According to HISS, a (100) slab of tetragonal Ga2AlNP2 [I-4m2, #119] (3.6 Å thick film) has a CBM depth below vacuum of 3.5 eV.